First-principles data

With revTPSS, we obtain for rhombohedral PdNi [R3̄m] (under biaxial strain of +0.75% in the (0001) plane) a net moment of 0.51 μB per atom.

With DFT-PBEsol, we obtain for monoclinic PtNi₃ [P2/m] a net moment of 0.52 μB per atom. When Ni0.75Pt0.25 (alloy) is measured, the saturation moment per atom is 0.44 μB.

With r2SCAN+rVV10, we obtain for NbCo2Pt [P4/mmm] (on the lattice of NbCo2Ni) a net moment of 0.22 μB per atom.

Calculations on orthorhombic RbMnTlF₆ [Imma] with DFT (r2SCAN) yield a net moment of 0.00 μB per atom.

Calculations on monoclinic LiCoF₄ [P2₁/c] (uniaxial [100] strain of -3%) with PBE0 (remark: not the ground state) yield a net moment of 0.67 μB per atom.

With DFT (r2SCAN), we obtain for tetragonal Au₂MnF₆ [P4₂/mnm] a net moment of 0.33 μB per atom.

With AM05, we obtain for tetragonal Mn₆ZnGeC₂ [P4/mmm] a net moment of 0.76 μB per atom.

With DFT-PBE, we obtain for monoclinic Fe₃Rh₃AsP₂ [Pm] (ε = +2.25% along [010], all other strain components zero) a net moment of 0.69 μB per atom.